DFT results

DyRuB2 (space group Pnma)
functional: DFT-r2SCAN
interband ε2 at 3 eV: 15
interband ε2 at 5 eV: 10